DFT results

At the r2SCAN with HSE06 band edges level, AlSb (001) with a V3Pd overlayer (remark: this method failed its lab check) shows an electron barrier height of 0.94 eV and a hole barrier height of 0.63 eV.
According to r2SCAN with hybrid band edges, amorphous Sc0.7La0.3O1.5 on GaN (remark: a learned potential made the glass; this method failed a lab check: barrier for electrons) has a ΔE_c (Sc0.7La0.3O1.5 relative to GaN) of 1.708 eV.
At the r2SCAN+rVV10 level, Tl(0001) on MgGa2O4(001) (spinel structure) (remark: this method failed a lab check: a work of adhesion's change between two substrates) shows a W_sep of 0.51 J m-2, a work of adhesion W_ad (at most 2γ_metal) of 0.51 J m-2 and a Young contact angle θ_Y of 85 °.
According to r2SCAN+rVV10, a film of Pb (111) on Sn-terminated 211 MAX-type Zr2SnC (0001) has a W_sep of 1.49 J m-2, a work of adhesion W_ad (at most 2γ_metal) of 0.93 J m-2 and a Young contact angle θ_Y of 0 °.
According to HSE06 + SOC, AlAs0.0625P0.6875Sb0.25/Ge on GaAs(110) has a ΔE_v (AlAs0.0625P0.6875Sb0.25 relative to Ge) of -1.064 eV, a calculated bandgap of AlAs0.0625P0.6875Sb0.25 of 1.553 eV and a calculated bandgap of Ge of 0.711 eV.
According to r2SCAN meta-GGA, O-terminated diamond (110) with a V3Pt overlayer has an interface energy of -3.15 J m-2.
At the HSE06 + SOC level, the junction between InAs and Ga0.9375Al0.0625Sb, pseudomorphic on InAs(001) shows a ΔE_c (Ga0.9375Al0.0625Sb relative to InAs) of 0.928 eV, a ΔE_v (InAs relative to Ga0.9375Al0.0625Sb) of -0.576 eV, a calculated bandgap of InAs of 0.300 eV and a calculated bandgap of Ga0.9375Al0.0625Sb of 0.652 eV.
At the r2SCAN+rVV10 level, Cd(0001) on LaAlO3(10−10) (rhombohedral perovskite structure) (remark: this method failed a lab check: a work of adhesion's change between two substrates) shows a W_sep of 0.58 J m-2, a work of adhesion W_ad (at most 2γ_metal) of 0.58 J m-2 and a Young contact angle θ_Y of 75 °.
At the r2SCAN with HSE06 band edges level, VB on AlAs(001) (remark: this method failed its lab check) shows an electron barrier height of 0.86 eV and a hole barrier height of 1.13 eV.
According to r2SCAN+rVV10, ThSe (100) on RuSi (100) (remark: this method failed a lab check: work of separation) has a W_sep of 2.45 J m-2.
At the r2SCAN meta-GGA level, the largely disordered MgNb–amorphous ZrO2 interface, with 7 O/nm² at the interface (remark: a learned potential made the glass) shows a separated-electrode WF of 3.726 eV.
At the r2SCAN+rVV10 level, Bi2GeO5 (110) on CaZrO3 (100) shows a W_sep of 1.61 J m-2, a shortest interatomic distance across the interface of 2.07 Å and an interfacial dipole of -0.65 eV.
At the r2SCAN+rVV10 level, Ta2C (01-11) on Ti3AlC (100) shows a W_sep of 4.26 J m-2, a shortest interatomic distance across the interface of 2.17 Å and a contact potential difference of 0.11 eV.
According to r2SCAN+rVV10, a film of Tl (0001) on SiO2 (0001) (quartz type) (remark: this method failed a lab check: a work of adhesion's change between two substrates) has a W_sep of 0.24 J m-2, a work of adhesion W_ad (at most 2γ_metal) of 0.24 J m-2 and a Young contact angle θ_Y of 120 °.
At the r2SCAN with HSE06 band edges level, ZrCr2 on AlGaN2(0001) (remark: this method failed its lab check) shows an electron barrier height of 1.15 eV and a hole barrier height of 3.03 eV.
At the r2SCAN meta-GGA level, Mo2N on 3C-SiC(110) shows an interface energy of 1.96 J m-2.